Computed values

r2SCAN with the gap of G₀W₀@r2SCAN, with independent particles predicts that W₄SnTi₄Pb₃O₂₄ (space group P1) (gap: G0W0, wavelength: 532, pitch: 239, height: 266) has a 532 nm refractive index (RI) of the film of 2.52 and a thin-film extinction coefficient (k) at λ = 532 nm of 0.00.